According to rev-vdW-DF2//r2SCAN+rVV10, SOCl₂ on Si(111) terminated by one H atom per surface Si atom (coverage 0.87 per nm², reacted: split into SOCl (on Si) and Cl (on Si), 1 S-Cl bond opened) (remark: not checked against measurements; other products may be lower) has a reactive chemisorption energy, gas-phase reference (negative = exothermic) of -0.74 eV.

At the HSE06 (relaxed in HSE06) level, oxygen vacancy in amorphous Al–Sn–Zn–O (Al:Sn:Zn = 1:2:4) (12 sampled electron trap sites, E_F at the CBM) (remark: a learned potential made the glass; not checked against measurements) shows a proportion of sites with a stable charge of 0 of 92 % and a proportion of sites with a stable charge of +2 of 8 %.

According to DD-PBE0 on HSE06 geometries, a lanthanum substitutional on zirconium in zircon-type ZrSiO₄ (charge 0, spin 1/2, about C1 symmetry, nucleus: O with 1 Si at 1.65 Å and 1 Zr at 2.11 Å, with the most spin) (remark: the defect's images may have set the spin's place) has an isotropic ¹⁷O hyperfine constant A_iso of -56.8 MHz, an electron–nuclear dipolar coupling constant T for ¹⁷O (A∥ = A_iso + 2T) of -91.7 MHz, a C_Q(¹⁷O) of -9.33 MHz and a N↑ − N↓ in the atom's Voronoi cell of 0.561 electrons.

At the DFT-HSE06 level, an O vacancy with added F near the SiO₂/Si(001) interface (model 3) (distance from interface 1 into the amorphous SiO₂: 5.6 Å) (remark: one site in one model; not checked against measurements) shows a ΔE_pass (molecular F₂ reference, E_F at Si midgap, negative if exothermic) of -4.06 eV and a passivation energy with HF, releasing 1/2 H₂ (negative if exothermic, Fermi level at Si midgap) of -1.15 eV.